Computed values

compound, space group, method, remark, B/G, v_l [km s⁻¹], speed of sound (transverse waves) [km s⁻¹], v_m [km s⁻¹], Debye temperature (Θ_D) [K], amorphous limit of the lattice thermal conductivity [W/mK]
orthorhombic Pt4RhFe5, Pmmm, r2SCAN, "metallic, and in good metals electrons carry most of the heat", 2.21, 4.97, 2.64, 2.95, 367, 0.99
Fe2Co5, R-3m, r2SCAN, "metallic, and in good metals electrons carry most of the heat", 1.88, 6.33, 3.53, 3.93, 523, 1.5
Ta4Al5, I4/mmm, r2SCAN, "metallic, and in good metals electrons carry most of the heat", 1.79, 5.34, 3.02, 3.36, 394, 0.98
La2RuPdC, P4/mmm, r2SCAN, "metallic, and in good metals electrons carry most of the heat", 3.15, 4.37, 2.07, 2.33, 248, 0.61
SrPd4As2, P42/mnm, r2SCAN, "metallic, and in good metals electrons carry most of the heat", 2.81, 4.49, 2.21, 2.48, 282, 0.72
triclinic C14H12MnNO3, P-1, r2SCAN+rVV10, -, 2.32, 3.42, 1.79, 2.00, 278, 0.85
trigonal AsSe, P-3m1, r2SCAN+rVV10, -, 1.58, 3.64, 2.13, 2.36, 248, 0.54
Fe5CoSi2, P-4m2, r2SCAN, "metallic, and in good metals electrons carry most of the heat", 2.26, 6.33, 3.34, 3.73, 499, 1.5
monoclinic Ta6MnC3S6, C2/m, r2SCAN, "metallic, and in good metals electrons carry most of the heat", 1.55, 4.67, 2.75, 3.05, 363, 0.90
Mg4Au5Sb, P4/mmm, r2SCAN, "metallic, and in good metals electrons carry most of the heat", 4.60, 3.26, 1.34, 1.51, 170, 0.47
V5Rh6Ge, Immm, r2SCAN, "metallic, and in good metals electrons carry most of the heat", 2.01, 6.25, 3.42, 3.81, 476, 1.3
ZrCuSiAs-type ZnLaAsO, -, r2SCAN, -, 1.80, 4.51, 2.55, 2.84, 316, 0.75
hexagonal Ni7Co, P-6m2, r2SCAN, "metallic, and in good metals electrons carry most of the heat", 2.74, 5.94, 2.94, 3.30, 448, 1.4
hexagonal PtLaSb, P6_3mc, r2SCAN+rVV10, "metallic, and in good metals electrons carry most of the heat", 2.62, 3.82, 1.92, 2.15, 219, 0.50
La2Be2GeO7, P-421m, r2SCAN, -, 2.01, 6.80, 3.72, 4.15, 537, 1.5
trigonal Cr2PdTe6, P-31m, r2SCAN+rVV10, "metallic, and in good metals electrons carry most of the heat", 3.16, 2.80, 1.32, 1.49, 150, 0.35
hexagonal Cr2VB6, P6/mmm, r2SCAN, "metallic, and in good metals electrons carry most of the heat", 1.13, 10.2, 6.52, 7.17, 1076, 3.3
tetragonal Ir2TaSc, P4/mmm, r2SCAN, "metallic, and in good metals electrons carry most of the heat", 2.46, 4.53, 2.33, 2.61, 306, 0.80
orthorhombic Cs2TiO8P2, P2_12_12_1, r2SCAN, -, 1.81, 3.77, 2.13, 2.37, 269, 0.65
tetragonal La4Si2Sb, I-42d, r2SCAN, "metallic, and in good metals electrons carry most of the heat", 1.88, 3.98, 2.22, 2.47, 236, 0.48
monoclinic Bi6MgO16S2, C2, r2SCAN, -, 1.77, 3.43, 1.95, 2.17, 264, 0.68
tetragonal BiSn2In, I-42d, r2SCAN+rVV10, "metallic, and in good metals electrons carry most of the heat", 2.43, 3.11, 1.60, 1.79, 160, 0.32
tetragonal Ga3Pt4NiCa2, P-4m2, r2SCAN, "metallic, and in good metals electrons carry most of the heat", 3.52, 4.04, 1.84, 2.07, 235, 0.62
rhombohedral Rh8Y3Ca, R3m, r2SCAN, "metallic, and in good metals electrons carry most of the heat", 2.50, 5.24, 2.68, 3.00, 344, 0.87